* tetragonal Sc5SnBi4 (I4/m, no. 87): PET-MAD-S 1.6 (machine-learned potential) formation enthalpy -0.78 eV per atom
* tetragonal Ga5Al2Sb7 (I-4m2, no. 119): BLYP (remark: doubtful: it includes the strain energy of another functional's geometry) formation enthalpy -0.23 eV per atom
* tetragonal Ta3Nb3W4Mo2 (I4/mmm, no. 139): BLYP (remark: doubtful: it includes the strain energy of another functional's geometry) formation enthalpy -0.07 eV per atom
* orthorhombic Nb6AlGaC2 (Amm2, no. 38): WC (remark: doubtful: it includes the strain energy of another functional's geometry) formation enthalpy -0.52 eV per atom
* orthorhombic CsRb4I5 (Immm, no. 71): r²SCAN+D3(BJ)+SOC (remark: doubtful: it includes the strain energy of another functional's geometry) formation enthalpy -1.91 eV per atom
* tetragonal Co4Ni6CuRu (I4/mmm, no. 139): DFT-LDA (remark: doubtful: it includes the strain energy of another functional's geometry) formation enthalpy 0.10 eV per atom
* Ag3VTe4 (P-43m): AM05 formation enthalpy -0.11 eV per atom
* hexagonal SrZn2 (P6/mmm, no. 191): r²SCAN+SOC (remark: doubtful: it includes the strain energy of another functional's geometry) formation enthalpy -0.25 eV per atom
* hexagonal DyCd2 (P6/mmm, no. 191): BEEF-vdW (remark: doubtful: it includes the strain energy of another functional's geometry) formation enthalpy -0.30 eV per atom
* rhombohedral BaIrRhCu (R3m, no. 160): HSE06 hybrid DFT (remark: doubtful: it includes the strain energy of another functional's geometry) formation enthalpy -0.15 eV per atom
* HgZn3Se4 (Pmn21): r2SCAN meta-GGA formation enthalpy -0.69 eV per atom
* monoclinic Ba2SiS5 (Cm, no. 8): AM05 (remark: doubtful: it includes the strain energy of another functional's geometry) formation enthalpy -1.32 eV per atom
* trigonal Mn2NiO8 (P-3, no. 147), two-dimensional (2D) nanosheet, 1L: rVV10 formation enthalpy -1.25 eV per atom
* monoclinic RePtFe2 (C2/m, no. 12): GGA-PBEsol (remark: not the ground state) formation enthalpy -0.04 eV per atom
* tetragonal Y3Rh2In (P4/mmm, no. 123): r²SCAN+rVV10 (remark: doubtful: it includes the strain energy of another functional's geometry) formation enthalpy -0.80 eV per atom
* tetragonal LaYAgCu (P4mm, no. 99): HSE06 hybrid DFT (remark: doubtful: it includes the strain energy of another functional's geometry) formation enthalpy -0.25 eV per atom